DFT results

| Formula | Symmetry | System | Theory | Remark | Result |
|---|---|---|---|---|---|
| non-crystalline ZrSiO4 | - | reaction Si-O + NH3 → Si-NH2 + H-O of one molecule with one Si-O bond, for cleavage of an individual 1.64 Å Si–O bond chosen for a low-lying transition state, target Si bearing 4 O, departing O shared by 1 Si and 2 Zr at 100° and 137° to that bond | rev-vdW-DF2 on r2SCAN+rVV10 geometries | barely checked against measurements; a learned potential made the glass; other bonds change too; probably about 0.2 eV too low, to judge by coupled cluster on molecules; the search is unsure in glasses with a metal | E_TS (vs. free gas + empty glass) 0.21 eV |
| a 4-atom Zn cluster on bare TaC(100) | - | lowest form found, unreacted with the surface | DFT-PBEsol | the same calculation in r2SCAN+rVV10 missed its lab check | energy released per atom when isolated adatoms aggregate into the cluster (positive if exothermic) 0.56 eV; dissociation energy for loss of one atom as an isolated adatom 0.84 eV; energy per atom relative to the bulk metal 0.37 eV; energy released per atom on forming the adsorbed cluster from free gas-phase atoms (positive if exothermic) 1.21 eV; E_frag (2 + 2 atoms, fragments adsorbed) 1.01 eV |
| SiO2 film on Si3N4 | - | added Al atom (bonded to 3 N at 1.75 to 1.81 Å; 1.8 Å into the amorphous Si3N4 from the interface) at a Si dangling bond (backed by three N) with Al in place of the Si (charge 0; 1.8 Å into the amorphous Si3N4 from the interface) in a stack | r2SCAN ΔSCF on HSE06 geometries | atoms' shifts narrowly missed their lab check; one small model of the interface | Al 2p core level to amorphous Si3N4 VBM energy separation (calibrated to one measured peak) 73.72 eV |
| Sc(Me-amd)Cp2 adsorbed on Al/Sc-terminated Al3Sc(111) precovered with 6.9 CH3 per nm² | - | 2.03 nm² cell, Me-amd: N,N'-dimethylacetamidinate | r2SCAN+rVV10//rev-vdW-DF2 | the same calculation in rev-vdW-DF2 missed its lab check on clean surfaces | adsorption energy E_ads (negative = bound) -0.72 eV |
| single W adatom on α-cristobalite SiO2(101) with 2.4 OSiMe3 and 2.4 OH per nm² | - | without surface reaction | DFT-PBEsol | the same calculation in r2SCAN+rVV10 missed its lab check; may include a change of the surface itself; an atom lies within the surface; rests on an intact structure that is metastable against reacting with the surface | energy gain on adsorption of an isolated atom, E(slab) + E(free atom) − E(adatom/slab) 0.36 eV |
| non-crystalline Al3O3N | - | one triplet O2 molecule, in the limiting constriction of one cell, whose centre lies 1.08 Å from the nearest atom of the undistorted network, shortest contact 2.01 Å for O···Al | r2SCAN+rVV10 | a learned potential made the glass; bonds of the glass change; the search can miss sites where the gas takes an electron or reacts; for the intact gas, which may also react with the glass; the gas is partly an ion, which semilocal DFT favours; some of the gas's spin passes to the glass; the barrier is only a lower bound for its path | hop distance over the barrier 1.1 Å; maximum host-atom displacement between the endpoints of the migration step 0.9 Å; single-hop migration barrier from the shallower site (coarser settings) 0.76 eV; barrier height of that single hop above the lower of its two minima, at coarser numerical settings 0.90 eV |
| zinc-blende SiGe | - | W in an interstitial position (W_i), an ordered alloy, charge +1, spin 1/2, about C3v symmetry, nucleus: Si with 4 Ge at 2.39 to 2.40 Å, 4.62 Å from the atom with the most spin, mean of 3 alike | PBEsol on HSE06 geometries | sensitive to the k-mesh | site spin magnetisation (Voronoi-cell integration) 0.004 electrons |
| monolayer ZrSe2 on a polar monolayer of α-In2Se3-type Al2Se3 | - | 1×1 on 1×1 cells, the polar layer strained to fit, the polar layer's dipole towards ZrSe2, which lies on its fourfold side | rev-vdW-DF2 with spin-orbit coupling | not checked against measurements; rough, as the gap is nearly or fully closed | valence-band offset ΔE_v (ZrSe2 minus polar layer) -0.280 eV; valence band maximum of ZrSe2 relative to the vacuum level below the polar layer -6.856 eV; conduction band offset of ZrSe2 relative to the polar layer -1.684 eV; ZrSe2 conduction band edge position versus the vacuum level outside the polar layer's bottom surface -6.606 eV |
| Au | Fm-3m, No. 225 | tensile axis ∥ [100], all other σ_ij = 0 | DFT-r2SCAN | past the first instability in r2SCAN | transverse strain along [010] at 7.5% tensile strain -3.0 % |
| dissociation of adsorbed O2 into 2 O adatoms on Ir(111) at a Cp coverage of 1.9 nm⁻² | - | cell cross-section 1.61 nm^2 | harmonic transition-state theory on r2SCAN+rVV10//rev-vdW-DF2 | the same calculation in rev-vdW-DF2 missed its lab check on clean surfaces' barriers; an adsorbed state may be short-lived; the layer has a lower arrangement that the search missed | log10(k_1/s⁻¹), forward step, T = 200 °C 11.6; log10(k_1/s⁻¹), forward step, T = 300 °C 11.9; log10(k_1/s⁻¹), forward step, T = 400 °C 12.1 |
| gas-phase oxidative addition Mo(CH2CHCH2)Cp(CO) + CH4 → MoH(CH2CHCH2)(CH3)Cp(CO) | - | - | ωB97X-D3(BJ) | the path may end in a higher isomer of the product | Hirshfeld charge of the molybdenum atom in the product 0.42 e |
| CH3CH2OH* → CH2CH2OH* + H* on Mo(110) precovered with 1.7 C6H6/nm² | - | cell cross-section 1.75 nm^2 | RPBE//rev-vdW-DF2 | the clean surface's cell may differ in width | ΔΔE_TS (covered − clean, each vs. gas phase) 0.27 eV |
| amorphous In-Zn oxide (In:Zn = 1:5) | - | Zn atom (neighbours O at 1.97, 1.98 and 2.01 Å; H at 1.58 Å; nearest metal Zn at 2.72 Å; 1.58 Å from the defect) at interstitial H (charge -1; as H on metal; nearest metals Zn at 1.6 Å, Zn at 1.8 Å, Zn at 2.2 Å, Zn at 3.3 Å and Zn at 3.3 Å) | r2SCAN ΔSCF | not checked against measurements; a learned potential made the glass; usually not the lowest form at this charge; includes a lasting rearrangement of the glass; without the cell's charged background, about 0.2 eV higher per unit of positive charge | core-electron binding energy shift ΔCEBE of Zn 2p from the Zn mean in the defect-free film 0.08 eV |
| bare monoclinic HfO2(-111) | - | Cl atom (bonded to 2 Hf of the surface) of reacted SiMeCl3 (split into CH3Cl2Si (on Hf and O) and Cl (on Hf)), coverage 0.76 per nm² | HSE06 ΔSCF on r2SCAN+rVV10 geometries | its lab check passed, but had no case like this; other products may be lower | Cl 2p3/2 core ionization energy (relative to the vacuum level of the surface with no adsorbate, calibrated using one experimental peak) 203.58 eV |
| bare (-111)-oriented monoclinic ZrO2 surface | - | ordered monolayer of the thiol C11H24OS (R-SH → RS* + H*, R = 11-hydroxyundecyl, H* on a surface anion), molecules packed at 4.51 per nm², 2 to a cell | rev-vdW-DF2 | this kind of calculation missed its lab check; such changes were mostly too negative; protons moved, so the layer isn't quite the equation's product | coating-induced vacuum level shift without band bending 0.05 eV |
| HfZrO4 | Pc, No. 7 | Ta–O defect pair (Ta_Hf–O_i), polar orthorhombic, layer-by-layer Hf/Zr ordering on (001), defect charge -1 | DFT-r2SCAN | such values missed their lab check | O 1s initial-state CLS (binding-energy scale, perfect-crystal reference) of one atom at a distance of 5.3 Å from the defect centre -0.29 eV; O 1s initial-state CLS (binding-energy scale, perfect-crystal reference) of one atom at a distance of 6.0 Å from the defect centre -0.24 eV |